Calculated properties

According to r2SCAN, tetragonal YHf4Ni5 (P4/mmm, #123) has a refractive index at 193 nm of 1.448. According to r2SCAN, tetragonal ordered Ga0.8Al0.2P (I-4m2, #119) (at a pressure of 3 GPa) (remark: doubtful) has a refractive index at 193 nm of 1.722. According to r2SCAN, orthorhombic hafnium germanate (HfGeO4) (Cmmm, #65) (remark: doubtful: two programs disagree under PBEsol) has a refractive index at 193 nm of 2.849. At the PBEsol level, rhombohedral CsIBr6 (R-3, #148) (remark: doubtful: two programs disagree under PBEsol) shows a refractive index at 193 nm of 2.022 and an extinction coefficient at 193 nm of 0.122.